Computed values

Ti3Co3GeSi2 [No. 174] was studied in DFT (PBE), where its density of states within about 0.2 eV of the Fermi level equals 0.762 states/eV per atom.